crystal & space group & system & theory & calculated band gap [eV] \\
\hline
Al$_3$P$_2$As & I-4m2 & on the lattice of Ga3P2As & MS2 & 1.78 \\